First-principles data

Calculations on RbAu$_2$PSe$_4$ (space group I222) with hybrid DFT (HSE06) yield a theoretical band gap of 2.2 eV.